DFT results

cubic Pb3 Se4 Sr1 (Pm-3m) by r²SCAN+rVV10 => theoretical density 7.27 g/cc, formation energy ΔE_cp relative to the most competing phases -2 meV per atom, atomization energy per atom 3.86 eV atom⁻¹
Nb2CS (P-3m1), no spin by r2SCAN => theoretical density 6.09 g/cc, atomization energy per atom 6.74 eV atom⁻¹, density of states at the Fermi level 0.255 per eV per atom
monoclinic Bi1 Nb1 O5 (P2) by r²SCAN+rVV10 => theoretical density 6.22 g/cc, formation energy ΔE_cp relative to the most competing phases 38 meV per atom, atomization energy per atom 5.36 eV atom⁻¹
monoclinic Bi1 F5 Sn1 (C2) by r²SCAN+rVV10 => theoretical density 6.67 g/cc, formation energy ΔE_cp relative to the most competing phases 34 meV per atom, atomization energy per atom 4.03 eV atom⁻¹
rutile nickel dioxide, non-spin-polarized by r2SCAN => theoretical density 5.80 g/cc, atomization energy per atom 4.20 eV atom⁻¹, density of states at the Fermi level 0.861 per eV per atom
monoclinic Ba1 Mo1 S3 (C2/m) by r2SCAN => theoretical density 4.30 g/cc, formation energy ΔE_cp relative to the most competing phases 69 meV per atom, atomization energy per atom 4.80 eV atom⁻¹
monoclinic Al1 Be2 Ge2 N5 (P21) by r2SCAN => theoretical density 4.58 g/cc, formation energy ΔE_cp relative to the most competing phases 10 meV per atom, atomization energy per atom 5.22 eV atom⁻¹
monoclinic Co1 O6 Sn1 Y2 (P21/m) by r²SCAN+U+rVV10 => theoretical density 6.30 g/cc, formation energy ΔE_cp relative to the most competing phases 37 meV per atom
monoclinic Cu1 N4 Sc2 Ta1 (P21/m) by r2SCAN => theoretical density 7.15 g/cc, formation energy ΔE_cp relative to the most competing phases 128 meV per atom, atomization energy per atom 6.27 eV atom⁻¹, density of states at the Fermi level 0.03 per eV per atom
monoclinic Ir4 Mg2 Rh1 Y2 Zn3 (Pm) by r2SCAN => theoretical density 10.68 g/cc, formation energy ΔE_cp relative to the most competing phases 32 meV per atom, atomization energy per atom 4.77 eV atom⁻¹, density of states at the Fermi level 0.50 per eV per atom
monoclinic O2 Sn1 Ti1 (P21), non-spin-polarized by r²SCAN+U+rVV10 => theoretical density 5.33 g/cc, density of states at the Fermi level 0.121 per eV per atom
orthorhombic Hf1 N1 Ti1 (Cmmm) by r2SCAN => theoretical density 9.64 g/cc, formation energy ΔE_cp relative to the most competing phases 19 meV per atom, atomization energy per atom 6.67 eV atom⁻¹, density of states at the Fermi level 0.42 per eV per atom
trigonal Cs6 S1 Te2 (P-31m) by r²SCAN+rVV10 => theoretical density 3.80 g/cc, formation energy ΔE_cp relative to the most competing phases 154 meV per atom, atomization energy per atom 2.53 eV atom⁻¹
LiIO3 (P63) by r2SCAN => theoretical density 4.52 g/cc, atomization energy per atom 3.27 eV atom⁻¹; vs measured: density = 4.502 g/cm³ (305 K)
orthorhombic Cu1 Si1 W1 (Pnma) by r2SCAN => theoretical density 11.68 g/cc, formation energy ΔE_cp relative to the most competing phases 159 meV per atom, atomization energy per atom 5.51 eV atom⁻¹, density of states at the Fermi level 0.58 per eV per atom
Mo2N3 (P63/mmc) by r2SCAN => theoretical density 6.86 g/cc, atomization energy per atom 5.29 eV atom⁻¹, density of states at the Fermi level 0.582 per eV per atom
monoclinic F1 Mg2 Se4 V1 (Pm) by r²SCAN+rVV10 => theoretical density 4.68 g/cc, formation energy ΔE_cp relative to the most competing phases 108 meV per atom, density of states at the Fermi level 0.16 per eV per atom
tetragonal Nb2 O1 Te2 (I4/mmm) by r²SCAN+rVV10 => theoretical density 6.47 g/cc, formation energy ΔE_cp relative to the most competing phases 94 meV per atom, atomization energy per atom 5.43 eV atom⁻¹, density of states at the Fermi level 0.48 per eV per atom
tetragonal As1 Mn2 Si1 Sr1 (I4mm) by r2SCAN => theoretical density 4.98 g/cc, formation energy ΔE_cp relative to the most competing phases 132 meV per atom, atomization energy per atom 3.80 eV atom⁻¹, density of states at the Fermi level 0.17 per eV per atom
hexagonal Mn1 Mo6 Nb1 S16 (P-6m2) by r2SCAN => theoretical density 4.56 g/cc, formation energy ΔE_cp relative to the most competing phases 74 meV per atom, atomization energy per atom 4.69 eV atom⁻¹, density of states at the Fermi level 0.33 per eV per atom
tetragonal Be1 Ge2 Sb4 Zn1 (I-42m) by r2SCAN => theoretical density 5.47 g/cc, formation energy ΔE_cp relative to the most competing phases 26 meV per atom, atomization energy per atom 2.92 eV atom⁻¹, density of states at the Fermi level 0.05 per eV per atom
orthorhombic In1 Ni3 P5 (Pmn21) by r²SCAN+rVV10 => theoretical density 5.64 g/cc, formation energy ΔE_cp relative to the most competing phases 45 meV per atom, atomization energy per atom 4.31 eV atom⁻¹, density of states at the Fermi level 0.21 per eV per atom
Zr3BN5 (P3) by r2SCAN => theoretical density 4.79 g/cc, formation energy ΔE_cp relative to the most competing phases 197 meV per atom, atomization energy per atom 6.76 eV atom⁻¹
monoclinic Ge3 N3 Y1 (P21/c) by r2SCAN => theoretical density 5.09 g/cc, formation energy ΔE_cp relative to the most competing phases 72 meV per atom, atomization energy per atom 4.87 eV atom⁻¹, density of states at the Fermi level 0.03 per eV per atom